Calculated properties

[DFT-PBE] rock-salt CaS (Fm-3m): calculated band gap E_g = 2.29 eV [measured: band gap 4.43 eV (NaCl type, single crystal, 2 K, indirect, X conduction band to Γ valence band)]
[DFT-PBE] L1₁-ordered CuPt: average Fermi velocity = 7.272 10⁵ m/s, free-carrier plasma energy averaged over all directions = 7.053 eV, free-carrier plasma energy in the ab plane = 7.878 eV, ω_p ∥ c = 5.012 eV, directionally averaged resistivity–mean free path product = 8.216 10⁻¹⁶ Ω m², resistivity–mean free path product in the basal plane = 6.729 10⁻¹⁶ Ω m²
[PET-OMat-S (machine-learned potential)] orthorhombic MoVN2 (Pmm2): modulus of rigidity (Hill average) = 197.4 GPa, Young's modulus (Voigt–Reuss–Hill average) = 499.9 GPa, VRH Poisson's ratio = 0.266, speed of sound (longitudinal, polycrystalline) = 8.962 km s⁻¹, transverse elastic wave velocity in the polycrystal = 5.061 km s⁻¹, Debye characteristic temperature from elastic data = 793.6 K
[DFT (LDA)] tetragonal Mo2Ta (I4/mmm) (remark: doubtful: it includes the strain energy of another functional's geometry): ΔH_f = -0.17 eV per atom